DFT results

RPBE predicts that the (0 0 1) surface of Ga38As33 in P-4m2, No. 115 (remark: relaxed again to a volume 9% larger than its try's) has an adsorption energy of H by RPBE of -0.64 eV.
r2SCAN+rVV10 predicts that Cu4TeS in C2221, No. 20 has a bulk modulus of 82 GPa.
r2SCAN+rVV10 gives LiTlZnO3 in C2221, No. 20 a shear modulus of 21 GPa and a Young's modulus of 59 GPa.
DFT-r2SCAN predicts that Mn4MoN5 in I4/m, No. 87 has a largest atomic moment of 3.32 μB, a magnetisation of 0.00 T, a size of the spin polarisation at Fermi level of 0.00 % and a lead of parallel spins over the best other order of -17 meV per magnetic atom.
DFT-HSE06 predicts that Mg4ZnSe5 in R3m, No. 160 has a calculated least direct gap of 3.05 eV and a calculated band gap with spin-orbit coupling of 2.92 eV.
PBEsol, with faces that a learned potential relaxed and DFT didn't predicts that LiCu2PSe4 in I-4, No. 82 has a formation energy of a 5 nm particle, from slabs that a learned potential relaxed and DFT didn't of -0.252 eV per atom.
DFT-HSE06 predicts that ZrIrAl in Pnma, No. 62 has a calculated band gap of 0.00 eV.
r2SCAN+U predicts that CdMnO2 in R-3m, No. 166 has a density of 6.89 g/cm³ and an energy above competing phases of 17 meV/atom.
DFT-r2SCAN predicts that the (0 0 1) surface of LuHf2ON3 in Cmcm, No. 63 has an ionization potential of 4.84 eV.
DFT-r2SCAN gives NbMnSi in Pnma a bulk modulus of 185 GPa.
DFT-r2SCAN predicts that MgZr2O5 in Cmcm, No. 63 has a density of 4.42 g/cm³, an energy above competing phases of 56 meV/atom and a cohesive energy of 6.90 eV/atom.
DFT-r2SCAN predicts that Re7CN2 in P-6m2 has a formation energy of -0.09 eV per atom.